Calculated properties

According to r2SCAN + Landauer transport, the fcc Ir Σ7(321)[-111] symmetric tilt GB with Zn solute (substitutional at Ir site, 1.21 solute atoms/nm²) (remark: this method missed its lab check on pure metals' clean boundaries; may not be converged) has a solute-induced increase in specific grain boundary resistance of 0.006 fΩ m², a RA product of 0.761 fΩ m², a mean electron reflectivity of 60.4 % and a Landauer conductance per unit cross-sectional area of 0.7937 ×10¹⁵ S/m². According to r2SCAN+rVV10, the band of the antisymmetric C-H stretch of CH2 bonded to C and Ru (2 modes per cell) at the reacting site after the step Ru(dmbd)(CO)3 → Ru(dmbd)(CO)2* + CO* (dmbd = 2,3-dimethylbutadiene) on W(110) (clean) (in-plane cell area of 1.1 nm²) (remark: such values missed their lab check in r2SCAN+rVV10; the product may have lower forms) has a harmonic wavenumber of the lowest mode in the band of 3201 1/cm and a harmonic vibrational frequency of the band's highest mode of 3205 1/cm. According to BEEF-vdW on rescaled rev-vdW-DF2 geometries, inward diffusion of N at the Al/Rh-terminated RhAl(110) surface (1.3 N atoms/nm², from its most stable site up to 2.15 Å deep to that 2.15 to 4.3 Å deep) (remark: not checked against measurements; not the effective barrier, as the route passes a lower minimum that would trap the atom) has an energy of the saddle point relative to the starting site, without zero-point energy of 1.08 eV. According to TASK, interstitial-type Ag defect near the boundary of non-crystalline HfO<sub>2</sub> on non-crystalline InGaZn<sub>4</sub>O<sub>7</sub> (3.7 Å past interface 2 into the amorphous InGaZn<sub>4</sub>O<sub>7</sub>, for q = +5 bound to 4 O, for q = +1 bound to 3 O + 3 Zn) (remark: one site in one model; includes a wider rearrangement of the stack; involves a charge at which the stack's own anions bond to each other; the defect moves or rebonds away from this site; not converged with the cell's size; its depth differs with its charge) has an effective correlation energy U_eff at charge state +4 of 0.34 eV. At the ωB97M-V/SMD//B3LYP-D4 level, the wet-etch step in which HF in water breaks the Y-O bond of the Y<sub>2</sub>O<sub>3</sub> cluster model Y(OH)F(H<sub>2</sub>O)-OY(OH)<sub>2</sub>(H<sub>2</sub>O) (3 additional explicit waters, etchant concentration 1 mol/L, via initial coordination of the entering group to the metal) (remark: this method missed its lab check; the metal has fewer neighbors than in many solids, so may react far more easily than its film; the metal may hold too few waters; ωB97M-V's barriers on metals are below measured ones; forms with a further bridge, which can be much lower, were left out) shows a Gibbs energy of activation at 25 °C taken as the largest increase from the reactants or any preceding minimum of 36.7 kJ mol⁻¹ and a log10 k (Eyring, per bond, k in s⁻¹, 25 °C, 1 M etchant) of 6.4. At the r2SCAN molecular dynamics level, one impact of a neutral 50 eV Ar atom on bare Ru(0001) (incident along the normal, on a line that passes 0.77 Å from Ru at the top and 1.30 Å from Ru 2.0 Å below the top, slab at 0 K, depths below the host's highest atom, negative above it) (remark: one trajectory, not a mean) shows an E<sub>kin</sub>,proj(t = 0.8 fs) of 50.02 eV, an E<sub>kin</sub>,proj(t = 5 fs) of 49.95 eV, an E<sub>kin</sub>,proj(t = 9.2 fs) of 49.73 eV, an E<sub>kin</sub>,proj(t = 13.4 fs) of 48.53 eV, an E<sub>kin</sub>,proj(t = 17.8 fs) of 38.73 eV and an E<sub>kin</sub>,proj(t = 22 fs) of 15.73 eV. At the PBEsol level, HfSi2 (space group Cmcm) (C49 structure, axes c < a < b) shows a lattice parameter along the a axis of 3.654 Å, a b of 14.371 Å and a c lattice constant of 3.639 Å. At the HSE06 ΔSCF on r2SCAN geometries level, a Ga atom (neighbours O at 1.86, 1.87 and 1.90 Å; H at 1.61 Å; nearest metal Ga at 3.18 Å; 1.61 Å from the defect) at an O vacancy holding one H (charge +1; as H on metal; the missing O was bonded to 3 In and 1 Ga; nearest metals Ga at 1.9 Å, In at 2.3 Å, In at 2.6 Å, In at 2.7 Å and Ga at 3.6 Å) in amorphous indium gallium oxide with an atomic In:Ga ratio of 1:1 (remark: not checked against measurements; a learned potential made the glass; without the cell's charged background, about 0.2 eV higher per unit of positive charge) shows a core-electron binding energy shift ΔCEBE of Ga 2p from the Ga mean in the defect-free film of 0.84 eV. According to r2SCAN on HSE06 geometries, N<sub>O</sub>-N<sub>O</sub> in rock-salt magnesia (charge +2, spin 1, about D2h symmetry, nucleus: O with 6 Mg at 2.06 to 2.17 Å, 3.41 Å from the atom with the most spin, mean of 8 alike) (remark: in a test radical the isotropic part was over 25% off the all-electron value) has an isotropic hyperfine interaction with the oxygen-17 nucleus of -0.46 MHz and an axial component of the ¹⁷O hyperfine tensor, (A∥ − A<sub>iso</sub>)/2 of -0.45 MHz. According to DD-r2SCAN, the point defect Tc<sub>Si</sub> in beta-silicon nitride (space group P6<sub>3</sub>/m, no. 176) (total magnetic moment 1 μB for q = -2 and 0 μB for q = -3, metastable configuration at q = -3) (remark: one charge is never the lowest (negative U); a lower electronic state was found) has a (2-/3-) CTL above the VBM of 6.41 eV and a (2-/3-) CTL below the CBM of 0.55 eV. According to RPBE on rescaled rev-vdW-DF2 geometries, S diffusion into the stepped Mo(321) surface (1.8 S per nm², inward diffusion, most stable site on the surface to most stable site at 2.15–4.3 Å depth) (remark: not checked against measurements; the saddle leads to a state with a displaced host atom) has an E<sub>a</sub> (overall, without ZPE) of 6.54 eV. According to HSE06, Cu on Al's site in alpha-Al2O3 (space group R-3c) (net spin 1 μB at charge +1 and 2 μB at charge 0) (remark: from an extrapolated curve; such values missed their lab check) has an E(q = +1, R<sub>eq</sub> of q = 0) − E(q = +1, R<sub>eq</sub> of q = +1) of 0.81 eV and a HR factor, q = +1, starting at the q = 0 geometry of 11. According to ωB97X-D3(BJ), gaseous W(OH)3Cl2 has a permanent dipole moment of 2.52 D. At the r2SCAN level, an O atom (bonded to 1 In and 2 Ga at 1.85 to 2.19 Å) in amorphous indium gallium oxide with an atomic In:Ga ratio of 1:5 (sample 5, generated by quenching, no defect introduced) (remark: such values missed their lab check; a learned potential made the glass) shows a ¹⁷O quadrupolar coupling constant C_Q of 5.78 MHz and a η<sub>Q</sub> of 0.56. At the HSE06 level, Mg<sub>Hf</sub>-H<sub>i</sub> in ordered Hf<sub>0.5</sub>Zr<sub>0.5</sub>O<sub>2</sub> (space group Pc, no. 7) (total magnetic moment 1 μB for q = 0 and 0 μB for q = -1, metastable configuration at q = 0) (remark: one charge is never the lowest (negative U); such values missed their lab check) shows an energy of the effective phonon mode at charge 0, 1D configuration coordinate for the 0/-1 transition of 28 meV, an E(q = -1, R<sub>eq</sub> of q = 0) − E(q = -1, R<sub>eq</sub> of q = -1) of 1.82 eV, a HR factor, q = -1, starting at the q = 0 geometry of 53, an energy of the effective phonon mode at charge -1, 1D configuration coordinate for the 0/-1 transition of 31 meV and a photoluminescence linewidth at 0 K for recombination of a conduction-band electron with the defect in charge state 0 of 0.63 eV. According to PBEsol + Landauer transport, Co at the Σ3 (112)[1-10] symmetric tilt grain boundary in fcc Rh (substituting for Rh, 1.41 solute atoms per nm²) (remark: the same calculation in r2SCAN missed its lab check on pure metals' clean boundaries; what a magnetic solute adds depends strongly on the functional; may not be converged) has a solute-induced increase in specific grain boundary resistance of 0.017 fΩ m², a RA product of 0.402 fΩ m², a mean electron reflectivity of 48.0 % and a Landauer conductance per unit cross-sectional area of 1.194 ×10¹⁵ S/m². According to r2SCAN, migration of the Be interstitial in nickel monosilicide (NiSi) (space group Pnma, no. 62) (lattice parameters b < a < c) has a QTAIM charge of Be in the ground-state configuration of 1.57 e, a m_Be, lowest-energy state of 0 Bohr magnetons, a relaxation volume in the lowest-energy state of 8.2 Å³, a shortest Be-Si distance in the lowest-energy state of 2.13 Å and a shortest Be-Ni distance in the lowest-energy state of 2.15 Å. According to HSE06 on r2SCAN geometries, an O atom (bonded to 4 In; 2.04 Å from the defect) at an O vacancy (charge +2; the missing O was bonded to 3 In; nearest metals In at 1.9 Å, In at 2.2 Å, In at 2.5 Å, In at 3.0 Å and In at 3.2 Å) in amorphous indium zinc oxide with an atomic In:Zn ratio of 2:1 (remark: such values missed their lab check; a learned potential made the glass) has a ¹⁷O quadrupolar coupling constant C_Q of 3.14 MHz. According to B3LYP-D4/C-PCM, aqueous SiF3-C≡CH (prior to attack on the bond marked by the dash) has a Si–C(leaving group) distance of 1.778 Å. At the RPBE//r2SCAN+rVV10 level, the reaction AsH3(g) + CH3* → AsH2* + CH4(g) (exchange with a surface group; the molecule's H atom bonds to the surface group's C atom, and the rest of the molecule stays on the surface) at a surface Ga atom on otherwise clean GaSb(110) surface (H on an adjacent Sb, 1.58 nm² surface cell) (remark: not checked against measurements) shows an E<sub>ads</sub> of the unreacted molecule (negative = bound) of -0.03 eV, a reaction energy from separated reactants to separated products of -0.87 eV, a reaction energy excluding product desorption (separated reactants to adsorbed products) of -0.73 eV and an energy needed to release the adsorbed product into the gas phase of -0.13 eV. According to binary-encounter-Bethe (BEB) theory on G0W0 levels//ωB97X-D3(BJ), gaseous IrOF (name: fluorooxoiridium) (remark: not checked against measurements) has a σ<sub>ion</sub> (total, electron impact, 100 eV) of 8.02 Å², a σ<sub>ion</sub> (total, electron impact, 200 eV) of 6.88 Å², a σ<sub>ion</sub> (total, electron impact, 500 eV) of 4.33 Å² and a σ<sub>ion</sub> (total, electron impact, 1000 eV) of 2.70 Å². At the r2SCAN+rVV10//rev-vdW-DF2 level, the reaction Cu(acac)2(g) + Zn(C2H5)2(g) → Cu(s) + Zn(g) + Hacac(g) + CH3C(CH2)OH(g) + CH2CO(g) + 2 C2H4(g) (Hacac: acetylacetone (enol), acac: acetylacetonate) (remark: this method missed its lab check, putting depositions too far uphill) shows an electronic contribution to the reaction energy of 3.65 eV, a ΔG<sub>rxn</sub> (200 °C, each gas at 1 bar) of 0.61 eV, a ΔG<sub>rxn</sub> (300 °C, each gas at 1 bar) of 0.03 eV and a ΔG<sub>rxn</sub> (400 °C, each gas at 1 bar) of -0.54 eV. According to transition-state theory on rev-vdW-DF2//r2SCAN+rVV10, the reaction O-H* + Sn(OMe)4 → O-Sn(OMe)3* + MeOH (first ligand exchange) on hydroxylated β-Ga<sub>2</sub>O<sub>3</sub>(010) surface (5.8 terminal OH nm⁻², 5.8 bridging OH nm⁻²) (A = 1.37 nm² per surface cell) (remark: r2SCAN+rVV10 missed its lab check on barriers; a higher saddle may lie on the way; other bonds change too; the products lie above the transition state) has a log10(k/s⁻¹) from the adsorbed state at 100 °C of -2.7, a log10(k/s⁻¹) from the adsorbed state at 200 °C of 0.7, a log10(k/s⁻¹) from the adsorbed state at 300 °C of 2.9 and a log10(k/s⁻¹) from the adsorbed state at 400 °C of 4.4. According to LDA + Kubo-Greenwood on PBEsol geometries, randomly placed interstitial F atoms in niobium metal (Nb) (space group Im-3m, no. 229) (defect-to-lattice-site ratio 6.0:100, frozen ions, orientationally averaged) (remark: not checked against measurements) has an electrical resistivity in the T → 0 limit of 33.2 μΩ-cm and a residual resistivity per unit defect concentration of 5.5 μΩ cm per % of sites.